Calculated properties

rigid-ion Morse (force field) run on SnGeO4 in Cmmm, +3% uniaxial strain along [100] (remark: without LO-TO splitting) finished: top optical phonon = 898 cm⁻¹
r2SCAN run on Ba4Se3S5 in P1 finished: volume = 31 Å³ per atom
SevenNet-0+D3(BJ) (machine-learned potential) run on CaZnCl4 in P2/m finished: lowest optical phonon at the zone centre (negative if imaginary) = 68.98 cm⁻¹
PW91 run on Cd4TeSe2S in P-42m finished: volume = 31 Å³ per atom
PBEsol run on WMoS2Se2, nanosheet, +1.5% biaxial strain in its plane finished: mean distance to the nearest neighbour = 2.444 Å, height between the outermost atoms = 3.330 Å, shortest distance from W to its first shell of neighbours = 2.410 Å, longest distance from W to its first shell of neighbours = 2.529 Å
r2SCAN run on ScAlN2 (scandium aluminum nitride) in R-3m finished: mean electron mass = 0.39 electron masses
HSE03 run on WMoSi4 (tungsten molybdenum silicide) in P2 finished: calculated band gap = 0.2 eV
LDA run on Sc3BSn in Pm-3m, +2% uniaxial strain along [111] finished: lowest optical phonon at the zone centre (negative if imaginary) = 119.1 cm⁻¹
LDA run on Fe3CoPtNi intermetallic in P3m1, -1.5% biaxial strain in the (0001) plane finished: net moment = 1.4 μB per atom
LDA run on KTlCr2F6 (potassium thallium chromium fluoride) in Fm-3m, +3% biaxial strain in the (001) plane, other dimensions held finished: largest spin moment on one atom = 3.174 μB
PBE run on Na2TaNbO6 (sodium tantalum niobium oxide) in R3, +2% biaxial strain in the (0001) plane finished: strain normal to the (0001) plane = -1.056 %
LAK run on NbTaN2 in Pmm2 finished: energy relative to the P-6m2 order with 25% unlike pairs = -2.464 meV/atom